Computed values

* KLiSnSe2 [C2/m, No. 12]: r2SCAN+rVV10 closest Li–Se contact distance 2.49 Å, closest Sn–Se contact distance 2.65 Å, closest K–Se contact distance 3.27 Å
* AgRhF4 [C2/c]: r²SCAN closest Rh–F contact distance 1.94 Å, closest Ag–F contact distance 2.28 Å
* KPO3 [Pnma, No. 62]: r²SCAN closest P–O contact distance 1.49 Å, closest K–O contact distance 2.75 Å
* SrY5In3 [P63/mcm]: r²SCAN closest Y–In contact distance 3.08 Å, Sr–Sr nearest-neighbor distance 3.45 Å, Y–Y nearest-neighbor distance 3.45 Å
* ScCoPtIn [F-43m, No. 216]: r²SCAN closest Pt–In contact distance 2.78 Å, closest Sc–Co contact distance 2.78 Å
* Ca2MgSn8 [P4/mmm]: r²SCAN closest Mg–Sn contact distance 3.06 Å, closest Ca–Sn contact distance 3.27 Å, Sn–Sn nearest-neighbor distance 3.27 Å
* AsTe2 [P21, No. 4]: r2SCAN+rVV10 closest As–Te contact distance 2.59 Å
* NaLi2Np3S6 [C2/m]: r²SCAN closest Np–S contact distance 2.78 Å, closest Li–S contact distance 2.80 Å, closest Na–S contact distance 2.86 Å
* LaRh2B2 [I4/mmm, No. 139]: r²SCAN closest Rh–B contact distance 2.13 Å, closest La–B contact distance 3.20 Å
* MnRh3Zn3 [R-3m]: r²SCAN closest Rh–Zn contact distance 2.55 Å, closest Mn–Rh contact distance 2.57 Å
* La5Pt2Au2 [Cmce, No. 64]: r²SCAN Pt–Pt nearest-neighbor distance 2.95 Å, closest La–Pt contact distance 3.04 Å, closest La–Au contact distance 3.17 Å
* C12H24Cl2CuMn2N4O8 [P-1]: r2SCAN+rVV10 closest N–H contact distance 1.02 Å, closest H–C contact distance 1.09 Å, closest C–O contact distance 1.26 Å, closest N–Cu contact distance 2.01 Å, closest Mn–O contact distance 2.09 Å, closest Mn–Cl contact distance 2.36 Å
* Sc2Ru5GaB2 [P4/mbm]: r²SCAN closest Ru–B contact distance 2.18 Å, closest Ru–Ga contact distance 2.59 Å, closest Sc–B contact distance 2.63 Å
* VW [P4/nmm]: r²SCAN V–V nearest-neighbor distance 2.63 Å, closest V–W contact distance 2.66 Å
* CuMn2O6 [P-31m, No. 162]: r2SCAN+U+rVV10 closest Mn–O contact distance 1.90 Å, closest Cu–O contact distance 1.92 Å
* CePtSb [F-43m]: r2SCAN+rVV10 closest Ce–Pt contact distance 2.91 Å, closest Pt–Sb contact distance 2.91 Å
* CaY2Mg5 [I4/mmm, No. 139]: r²SCAN closest Ca–Mg contact distance 3.24 Å, Mg–Mg nearest-neighbor distance 3.24 Å, closest Y–Mg contact distance 3.24 Å
* Cs3Ge2I4Br3 [Immm]: r2SCAN+rVV10 closest Ge–Br contact distance 2.77 Å, closest Ge–I contact distance 2.92 Å, closest Cs–I contact distance 3.81 Å
* BaLaCo4P4 [P4/mmm]: r²SCAN closest Co–P contact distance 2.20 Å, closest La–P contact distance 3.17 Å, closest Ba–P contact distance 3.34 Å
* YFe11Si [C2/m, No. 12]: r²SCAN Fe–Fe nearest-neighbor distance 2.38 Å, closest Fe–Si contact distance 2.39 Å, closest Y–Fe contact distance 3.03 Å
* TcAlGe [I4mm, No. 107]: r²SCAN closest Tc–Ge contact distance 2.61 Å, closest Al–Ge contact distance 2.65 Å
* Fr2IrCl6 [Fm-3m, No. 225]: r2SCAN+rVV10 closest Ir–Cl contact distance 2.34 Å, closest Fr–Cl contact distance 3.64 Å
* CaZrBi [P4/nmm, No. 129]: r2SCAN+rVV10 Zr–Zr nearest-neighbor distance 3.13 Å, closest Zr–Bi contact distance 3.14 Å, closest Ca–Bi contact distance 3.20 Å
* C6H8N4O6S2 [C2/c, No. 15]: r2SCAN+rVV10 closest H–N contact distance 1.03 Å, closest C–H contact distance 1.08 Å, C–C nearest-neighbor distance 1.40 Å, closest O–S contact distance 1.45 Å